Computed values

Task: estimate the PET-MAD-S 1.6 (machine-learned potential) result for GaAlBAs3 in Imm2.
Answer: E$_f$ -0.2 eV/atom

Q: What does BEEF-vdW give for tetragonal BaAu$_2$P$_4$ in No. 139?
A: The lowest Γ-point phonon frequency excluding acoustic modes (imaginary reported as negative) is 11.46 cm^-1.

Task: estimate the rev-vdW-DF2 result for Fe2Ta2Te5Se in Pm (remark: doubtful: it includes the strain energy of another functional's geometry).
Answer: E$_f$ -0.3 eV/atom

Task: estimate the DFT (PBEsol) result for monoclinic MgSnO$_3$ in No. 11 ([010] axis strained uniaxially by -1.6%).
Answer: lowest Γ-point phonon frequency excluding acoustic modes (imaginary reported as negative) 90.30 cm^-1